Sr2CoO4 (Pmmn) | HSE06 | computed Eg (one spin channel): 2.16 eV